First-principles data

At the rev-vdW-DF2 level, an ordered monolayer of the amine C18H39N (R-NH2 → RNH2*, R = octadecyl) on adsorbate-free rutile-type SnO2(110) (areal density 4.66 nm⁻², 2-molecule supercell) (remark: this kind of calculation missed its lab check; sensitive to the slab's thickness; not every molecule is bonded to the surface) shows a film thickness from the topmost atom of the uncoated substrate to the topmost atom of the monolayer, ignoring hydrogen of 19.2 Å.